DFT results

aqueous conversion of [Mn(C6H5O7)(OH)(H2O)4]²⁻ (distorted octahedral, sextet, ligand bound by 1 carboxyl O, protonated at alcohol O) to [Mn(C6H5O7)(OH)]²⁻ (tetrahedral, sextet, ligand bound by 1 alcohol OH and 2 carboxyl O, protonated at coordinated alcohol O), balanced by liquid water; ligand, in any protonation state: citrate; ωB97M-V/SMD//B3LYP-D4 with no outer waters (remark: not checked against measurements); change in standard Gibbs free energy at 25 °C: -30.9 kJ/mol
the aqueous conversion of [Zn(CH2N5)(OH)(H2O)3] (distorted trigonal bipyramidal, singlet, ligand bound by 1 ring N) to [Zn(CH2N5)(OH)(H2O)2] (tetrahedral, singlet, ligand bound by 1 ring N), balanced by liquid water; ligand, in any protonation state: 5-aminotetrazolate; PBE0-D3(BJ)/SMD//B3LYP-D4 with no outer waters (remark: not checked against measurements); change in standard Gibbs free energy at 25 °C: -6.2 kJ/mol
aqueous conversion of [Ru(C2H5O7P2)(OH)(H2O)2] (octahedral, triplet, ligand bound by 1 alcohol O and 2 phosphoryl O, protonated at phosphoryl O ×2) to [Ru(C2H6O7P2)(OH)2(H2O)2] (octahedral, triplet, ligand bound by 2 phosphoryl O, protonated at alcohol O and phosphoryl O ×2), balanced by liquid water; ligand, in any protonation state: 1-hydroxyethane-1,1-diphosphonate; r2SCAN-D4/SMD//B3LYP-D4 with no outer waters (remark: not checked against measurements); change in standard Gibbs free energy at 25 °C: 12.0 kJ/mol
aqueous conversion of [Cd(SO4)(OH)(H2O)3]⁻ (distorted trigonal bipyramidal, singlet, ligand bound by 1 sulfuryl O) to [Cd(SO4)(OH)(H2O)2]⁻ (tetrahedral, singlet, ligand bound by 1 sulfuryl O), balanced by liquid water; ligand, in any protonation state: sulfate; PBE0-D3(BJ)/SMD//B3LYP-D4 with no outer waters (remark: not checked against measurements); change in standard Gibbs free energy at 25 °C: -1.3 kJ/mol